DFT results

With r2SCAN meta-GGA, we obtain for cubic InPtTa6 (space group Pm-3) a ΔEf of -0.2 eV/atom.

Calculations on trigonal Rh2Ni2La3As4 (space group P-3m1) with r2SCAN meta-GGA yield a ρλ along the worst axis of 479 ×10⁻¹⁶ Ω m².

Calculations on CsRa2BiO5 (space group Immm) with r2SCAN + SOC yield an energy separation of the spin-split valence bands of 0.00 meV, a valence-band spin-splitting constant of 0.00 eV Å, a conduction-band spin splitting of 0.00 meV and a spin-splitting strength α in the conduction band of 0.00 eV Å.

With r2SCAN+U, we obtain for monoclinic TcMnO4F (space group C2/m) an EFG Vzz (Mn) of 3.01 ×10²¹ V/m², an EFG asymmetry parameter η at the Mn site of 0.82, a magnitude of the Mn quadrupole coupling constant of 24.0 MHz, a highest ν_NQR(Mn) of 6.54 MHz, an EFG Vzz (Tc) of -0.76 ×10²¹ V/m² and an EFG asymmetry parameter η at the Tc site of 0.82.

Calculations on hexagonal Al5InSr2Ba3 (space group P-6m2) with r2SCAN meta-GGA yield an elastic stiffness constant C11 of 59.2 GPa, an elastic stiffness constant C12 of 18.8 GPa, an elastic stiffness constant C13 of 16.6 GPa, an elastic stiffness constant C33 of 57.5 GPa and an elastic stiffness constant C44 of 17.4 GPa.

Calculations on tetragonal InPt6Mg (space group P4/mmm) with r2SCAN meta-GGA yield a cell volume per atom of 16 Å³/atom.

With r2SCAN meta-GGA, we obtain for tetragonal TiAg3S4 (space group I-42m) an Ag-4d N(EF) per eV per Ag atom of 0.53, a Ti-3d N(EF) per eV per Ti atom of 0.24 and a S-3p N(EF) per eV per S atom of 0.95.

Calculations on trigonal Ag2GeTeO6 (space group P-31c) with r2SCAN meta-GGA yield a Bader partial charge averaged over Ag sites of 0.73 e, a Bader partial charge averaged over Ge sites of 2.51 e, a Bader partial charge averaged over Te sites of 3.36 e and a Bader partial charge averaged over O sites of -1.22 e.

With HSE06 hybrid DFT, we obtain for chopinite trimagnesium phosphate (space group P21/c) a calculated band-gap energy of 7.0 eV.

Calculations on orthorhombic Bi3Pd5 (space group Cmcm) with r2SCAN meta-GGA yield a Bader partial charge averaged over Pd sites of -0.30 e and a Bader partial charge averaged over Bi sites of 0.51 e.

Calculations on tetragonal Pt2Rh5Cr (space group I4/mmm) with r2SCAN meta-GGA yield a Bader partial charge averaged over Cr sites of 1.04 e, a Bader partial charge averaged over Rh sites of -0.12 e and a Bader partial charge averaged over Pt sites of -0.23 e.

With r2SCAN meta-GGA, we obtain for monoclinic IrRuS4 (space group P21/c) an elastic stiffness constant C11 of 386 GPa, an elastic stiffness constant C12 of 78.7 GPa, an elastic stiffness constant C13 of 79.5 GPa, an elastic stiffness constant C22 of 381 GPa, an elastic stiffness constant C23 of 75.7 GPa and an elastic stiffness constant C33 of 377 GPa.

With r2SCAN meta-GGA, we obtain for cubic GaInZn4 (space group F-43m) a Zn 3d electron count per atom (filled states) of 10, a centre of gravity of the occupied Zn 3d states with respect to the Fermi energy of -8.06 eV, an In 5s electron count per atom (filled states) of 1.5, a centre of gravity of the occupied In 5s states with respect to the Fermi energy of -5.30 eV, an In 5p electron count per atom (filled states) of 2.7 and a centre of gravity of the occupied In 5p states with respect to the Fermi energy of -4.20 eV.

With r2SCAN meta-GGA, we obtain for orthorhombic NiSc3 (space group Pnma) a Sc-3d N(EF) per eV per Sc atom of 1.02 and a Ni-3d N(EF) per eV per Ni atom of 0.33.

With r2SCAN meta-GGA, we obtain for La3Al2Sn4 (space group C2/m) a bare conduction-electron plasma energy Ep of 3.54 eV, a smallest principal value of unscreened ħω_p of 2.95 eV, an energy of the lowest plasmon mode of 12.81 eV, a solar absorptivity of the opaque material of 45 %, a visible transmittance T_vis at a film thickness of 10 nm of 30 % and an energy width ΔE of the hyperbolic window of 0.00 eV.

Calculations on monoclinic Pt2IrLa3 (space group C2/m) with r2SCAN meta-GGA yield a colour parameter L* of 66, a CIE 1976 a* coordinate of 0.00, a CIELAB b* of -5 and a chroma in the CIE L*a*b* colour space of 5.